Crystal  Symmetry  System  Theory  Remark  Result
alpha-Si3N4  -  Li_Si (site 1 of 2), substitution level 1/24  r2SCAN+rVV10  -  net spin magnetic moment per cell 3 μB; largest on-site spin moment 0.487 μB
cubic Sc2O3  #206  Ta_Sc (site 1 of 2), substitution level 1/16  DFT-HSE06  doubtful  net spin magnetic moment per cell 2 μB
Cs2NaScH6  #225  neutral Va_H, calculated in a cell of 40 atoms  DFT (LDA)  -  net spin magnetic moment per cell 1 μB; largest on-site spin moment 0.336 μB
InCoF6  #148  neutral Co_In, calculated in a cell of 32 atoms  r2SCAN+rVV10  -  net spin magnetic moment per cell 20 μB; largest on-site spin moment 3.238 μB
Cs2UO2Cl4  C2/m  neutral Cs vacancy, 36-atom cell  N12  -  net spin magnetic moment per cell 0.995 μB; largest on-site spin moment 0.067 μB
Y2MnSe4  #227  neutral Se_i, calculated in a cell of 28 atoms  DFT-r2SCAN  -  net spin magnetic moment per cell 20 μB; largest on-site spin moment 4.504 μB
β-TeO3  -  Zr_Te, substitution level 1/8  DFT-PBEsol  -  net spin magnetic moment per cell 2 μB; largest on-site spin moment 0.126 μB
orthorhombic LaInO3  -  P_O (4-fold site), substitution level 1/24  DFT-PBEsol  -  net spin magnetic moment per cell 1 μB; largest on-site spin moment 0.420 μB
TlSe-type InTe  -  Sn_In (4-fold site), substitution level 1/16  DFT (LDA)  doubtful: the moment doesn't fit the electron count, so bands are partly filled on this k-mesh  net spin magnetic moment per cell 0.751 μB; largest on-site spin moment 0.121 μB
FeGe3  #2  neutral Va_Ge (site 2 of 3), calculated in a cell of 32 atoms  DFT-r2SCAN  doubtful: the moment doesn't fit the electron count, so bands are partly filled on this k-mesh  net spin magnetic moment per cell 1.212 μB; largest on-site spin moment 1.765 μB
ordered Rb0.5K0.5MgBi  #99  neutral Va_Mg, calculated in a cell of 24 atoms  DFT-PBEsol  doubtful  net spin magnetic moment per cell 0.222 μB; largest on-site spin moment 0.029 μB
wolframite-type ScTaO4  #13  Se_Sc, substitution level 1/4  DFT-PBEsol  -  net spin magnetic moment per cell 1 μB
AlN  F-43m  Co substituting for Al, 1 in 27  TASK  -  net spin magnetic moment per cell 4.002 μB; largest on-site spin moment 2.883 μB
Cd5HgTe6  R3  neutral Cd vacancy (site 1 of 3), 24-atom cell  DFT-r2SCAN  doubtful: the moment doesn't fit the electron count, so bands are partly filled on this k-mesh  net spin magnetic moment per cell 1.18 μB; largest on-site spin moment 0.157 μB
Fr4AuCl3  #65  neutral Va_Cl (site 2 of 2), calculated in a cell of 32 atoms  DFT-PBEsol  -  net spin magnetic moment per cell 1 μB; largest on-site spin moment 0.018 μB
Ba5Au2Bi  #69  La_Ba (14-fold site), substitution level 1/20  DFT-PBEsol  doubtful: the moment doesn't fit the electron count, so bands are partly filled on this k-mesh  net spin magnetic moment per cell 0.692 μB; largest on-site spin moment 0.020 μB
CaSn2O3  #62  N_O (site 2 of 2), 8.33% N-doped  r2SCAN+D3(BJ)  -  net spin magnetic moment per cell 1 μB; largest on-site spin moment 0.443 μB
MnHgC4N4S4  #1  neutral Va_N, calculated in a cell of 28 atoms  r2SCAN+rVV10  -  net spin magnetic moment per cell 7 μB; largest on-site spin moment 4.115 μB
Na3Ca3AlSb4  #186  neutral H_i, calculated in a cell of 44 atoms  SOGGA  doubtful  net spin magnetic moment per cell 0.456 μB; largest on-site spin moment 0.016 μB
Dion–Jacobson layered perovskite CsBiNb2O7  -  N_O (site 4 of 4), substitution level 1/28  DFT-r2SCAN  -  net spin magnetic moment per cell 1 μB; largest on-site spin moment 0.652 μB
Zn3WN4  Pmn21  Bi substituting for Zn (site 2 of 2), 1 in 12  DFT-r2SCAN  -  net spin magnetic moment per cell 1 μB; largest on-site spin moment 0.128 μB
Rb2AuBi  #63  Mn_Au, substitution level 1/8  r2SCAN+rVV10  -  net spin magnetic moment per cell 4 μB; largest on-site spin moment 4.153 μB
NiAs-type BaO  P63/mmc  Lu substituting for Ba, 1 in 18  vdW-DF2  doubtful  net spin magnetic moment per cell 0.004 μB; largest on-site spin moment 0.000 μB
H2VO3  #15  Ta_V, 12.5% Ta-doped  rVV10  -  net spin magnetic moment per cell 8 μB; largest on-site spin moment 0.988 μB
AgMnBr3  #12  neutral Mn_Ag, calculated in a cell of 30 atoms  DFT-r2SCAN  -  net spin magnetic moment per cell 34 μB; largest on-site spin moment 4.494 μB
SiO2  #148  Ga_Si, 8.33% Ga-doped  DFT-PBEsol  doubtful: the cell isn't fully relaxed  net spin magnetic moment per cell 1 μB; largest on-site spin moment 0.153 μB
LiRuF6  #149  neutral Li_i, calculated in a cell of 24 atoms  DFT-HSE06  -  net spin magnetic moment per cell 8 μB
wolframite InTaO4  P2/c  Nb substituting for In, 1 in 4  PBEsol+SOC  -  net spin magnetic moment per cell 1.985 μB; largest on-site spin moment 1.244 μB; highest atom-resolved orbital moment mL in absolute value 0.118 μB
α-UOF4  -  S_F (site 3 of 3), substitution level 1/24  DFT-PBEsol  -  net spin magnetic moment per cell 1 μB; largest on-site spin moment 0.632 μB
YSc2AlN4  #12  neutral Va_Sc, calculated in a cell of 32 atoms  DFT-PBEsol  doubtful: the moment doesn't fit the electron count, so bands are partly filled on this k-mesh  net spin magnetic moment per cell 1.384 μB; largest on-site spin moment 0.253 μB
chalcopyrite ZnSiAs2  -  Ni_Zn, substitution level 1/8  vdW-DF  doubtful: the moment doesn't fit the electron count, so bands are partly filled on this k-mesh  net spin magnetic moment per cell 1.299 μB; largest on-site spin moment 0.672 μB
Ba3Ru2NiO9  #164  Co_Ru, substitution level 1/4  DFT-r2SCAN  not the ground state; doubtful  net spin magnetic moment per cell 15 μB; largest on-site spin moment 2.502 μB